* cubic tantalum in Im-3m, #229, interstitial nitrogen atom at the 71° 1/2⟨111⟩ dislocation (mixed character), b = 1/2⟨111⟩, ξ ∥ ⟨111⟩, (110) glide plane, defect repeated periodically every 8.5 Å along the line: DFT-PBEsol shortest interatomic distance to N in the bulk crystal 2.01 Å, Löwdin charge of N in the bulk -0.58 e